Calculated properties

compound; symmetry; method; remark; result
hexagonal nickel selenide; -; PBEsol; without LO-TO splitting; highest zone-center phonon 232 cm⁻¹
magnesium mercury telluride (MgHg2Te3); I-4m2, no. 119; PBE+D3; -; formation energy -0.33 eV per atom
rock-salt scandium arsenide; Fm-3m, no. 225; MACE-MPA-0 (machine-learned potential); without LO-TO splitting; highest zone-center phonon 221 cm⁻¹
potassium lithium bromide (KLiBr2); P4/mmm, no. 123; PBE; -; hole mass (harmonic mean over directions) 1.177 m_e